With r2SCAN, we obtain for In2Sr3N4 (space group C2/c, #15) (spin-paired calculation) a calculated E_g (direct) of 1.23 eV. Calculations on Ni2Cr2Se5 (space group I4/mmm) with r²SCAN+rVV10 yield an average volume per atom of 18.9 Å^3/atom. Calculations on Mn2Mg3O5 (space group R-3m, #166) with PBEsol+DMFT at 600 K, paramagnetic yield a maximum root-mean-square z component of the instantaneous local moment in DMFT of 4.86 μ_B, a largest persistent on-site moment along one axis in the paramagnetic DMFT solution of 4.84 μ_B and a paramagnetic DFT+DMFT gap of 4.2 eV. Calculations on Al3FeRb2 (space group Pmma, #51) with r2SCAN yield a largest local moment of 1.10 μ_B, a magnetization of 0.00 T, a spin polarization ratio at the Fermi energy (absolute value) of 1 % and an energy of the lowest non-ferromagnetic order relative to the ferromagnetic state of -157 meV per magnetic atom. With PBEsol, we obtain for a (11-26) slab of V3Nb2Ge (space group R-3m, #166) an E_surf of 2.71 J/m2. Calculations on Ga (gallium) (space group Cmcm, #63) with r2SCAN yield a net magnetic moment μ of 0.00 Bohr magnetons per atom. With r²SCAN+rVV10, we obtain for a (1 1 0) slab of BiAg2IO6 (space group C2/m, #12) (remark: may be polar) an E_surf of 1.06 J/m2. Calculations on Zr3N4 (zirconium(IV) nitride) (space group Cmcm, #63) with r2SCAN yield a ρ_calc of 6.38 g/cm^3, an energy relative to competing phases of 31 meV/atom and an energy of cohesion of 6.95 eV per atom. Measurements on Zr3N4 (cubic (c-Zr3N4), I-43d) find a density of 7.15 g/cm³.